First-principles data

crystal	symmetry	system	method	remark	result
the aqueous cleavage of the Ta-O bond of TaO(OH)2-OTaO(OH)2 (a cluster model of Ta2O5) by acid hydrolysis with H3O⁺	-	2 further explicit waters, etchant at 1 mol/L, hydrolysis	B3LYP-D4/C-PCM	this method missed its lab check; the metal has fewer neighbors than in many solids, so may react far more easily than its film; the metal may hold too few waters; ωB97M-V's barriers on metals are below measured ones; forms with a further bridge, which can be much lower, were left out	Gibbs free energy rise ΔG (25 °C, between the two barrier-defining points of ωB97M-V) 63.5 kJ mol⁻¹
a-Al2O3 slab with 7.2 surface OH per nm²	-	CF3COOH adsorbed, 1.11 nm² cell	r2SCAN+rVV10	one patch of a glass that a learned potential made; the slab has a lower form	shortest H–O distance between the molecule and the surface (H in the molecule, O in the surface) 1.30 Å; shortest O–H distance between the molecule and the surface (O in the molecule, H in the surface) 1.70 Å; percentage elongation of the most stretched O-H bond of the adsorbate 16 %; Bader net charge of the adsorbate -0.10 e
HBr adsorbed on diamond(100)-(2×1), with one H on each dimer atom	-	coverage 0.99 per nm², intact	r2SCAN+rVV10	-	surface preparation energy (distortion to the adsorption geometry) 0.00 eV; adsorbate contribution to the deformation energy 0.00 eV; interaction term of the adsorption energy, with adsorbate and surface in their deformed geometries -0.18 eV; dispersion component of the adsorption energy from the nonlocal correlation functional -0.11 eV; ΔZPVE upon adsorption 0.01 eV; harmonic wavenumber of the highest-frequency adsorbate mode 2584 1/cm
interstitial fluorine at the coincidence boundary between the (110) face of tetragonal MoSi2 and the N-terminated TiN(111) surface	-	one solute atom per 0.71 nm², matched at 4:9 surface cells, rotated by 0.1°, TiN strained by 0.9% and 0.6%	RPBE	the same calculation in r2SCAN missed its lab check; an idealized interface, with no sites tried inside the TiN; the fracture surfaces are metastable	change in Griffith work of interfacial separation per solute atom (Rice-Wang, negative if embrittling), solute on the MoSi2 fracture surface -1.77 eV
the first intermediate in the aqueous cleavage of the Si-O bond of SiF-O at a corner of the cage Si4O6, whose other corners bear H (a cluster model of SiO2) by water	-	3 further explicit waters, in pure water, associative path; at this point: adduct	B3LYP-D4/C-PCM	-	length of the Si–O bond to the leaving group 1.692 Å
NO/Ru(0001) with 1.3 preadsorbed C6H5C2H5 per nm²	-	1.59 nm² cell, PhEt: ethylbenzene	r2SCAN+rVV10//rev-vdW-DF2	the same calculation in rev-vdW-DF2 missed its lab check on clean surfaces	adsorption energy E_ads (negative = bound) -3.08 eV
α-quartz SiO2	P3_221	silicon-site carbon	r2SCAN with HSE06 band edges	the host's gap may be too narrow	(0/-2) transition level above the valence band 7.25 eV; (0/-2) transition level below the conduction band 0.55 eV
amorphous Ga-Zn oxide (Ga:Zn = 1:5)	-	O atom (bonded to 1 Ga and 3 Zn at 1.91 to 2.05 Å), defect-free, quenched sample 1	r2SCAN with semicore states	such values missed their lab check; a learned potential made the glass	electric quadrupole coupling constant C_Q of the O-17 nucleus 3.06 MHz
a 5-layer stack of BN in Ab Ca Ac Ba Ab stacking	-	sites lettered from the bottom, anions in capitals	DFT (LDA)	not checked against measurements	vertical distance between the adjacent surface atomic planes of layers 1 and 2, counted from the bottom 3.223 Å; vertical distance between the adjacent surface atomic planes of layers 2 and 3, counted from the bottom 3.254 Å; vertical distance between the adjacent surface atomic planes of layers 3 and 4, counted from the bottom 3.229 Å; vertical distance between the adjacent surface atomic planes of layers 4 and 5, counted from the bottom 3.247 Å
Al0.75Sc0.25N in the zinc blende structure with calcium occupying 6.25% of the cation sites and compensating vacancies at 2.08% of the nitrogen sites	-	stress-free, one quasi-random Al33Sc12Ca3N47 cell	r2SCAN+rVV10	-	effective coordination number of nitrogen 3.8; mean bond length around N 1.945 Å
wurtzite AlN with a nitrogen vacancy at a 180° domain wall on the (10-10) plane	-	the zigzag inversion boundary IDB*, charge +3, one defect per 93 Å² of wall	r2SCAN on r2SCAN+rVV10 geometries	not checked against measurements; uncorrected for its images' field, which can attract the wall	binding energy of the defect to the domain wall, positive for attraction 0.531 eV; abs(E_domain 1 − E_domain 2) of the defect 0.000 eV
amorphous Si3N4	-	one Kr atom	PBE0-D3(BJ) on r2SCAN+rVV10 geometries	not checked against measurements; a learned potential made the glass	solution energy at the most stable site (relative to the free gas, negative if bound, median of 5 cells) 1.61 eV